DFT results

LuNiGa [Pnma, #62]
functional: r2SCAN
bulk modulus: 110 GPa

Nd$_{2}$RhSi$_{3}$ [P6/mmm, #191]
functional: r2SCAN
bulk modulus: 105 GPa

ScTiCu$_{4}$ZnAl [P4/mmm, #123]
functional: r2SCAN
bulk modulus: 129 GPa

TlP$_{5}$ [Pmc2$_{1}$, #26]
functional: r2SCAN
bulk modulus: 24 GPa

Cs$_{2}$RhAgH$_{6}$ [P$\bar{3}$m1, #164]
functional: r2SCAN
bulk modulus: 21 GPa

Sr$_{2}$Pt$_{3}$CuSi$_{4}$ [P$\bar{4}$m2, #115]
functional: r2SCAN
bulk modulus: 119 GPa

Ti$_{4}$Fe$_{3}$Ru [P4/mmm, #123]
functional: r2SCAN
bulk modulus: 211 GPa

ZnAlPSe [R3m]
functional: r2SCAN
bulk modulus: 77 GPa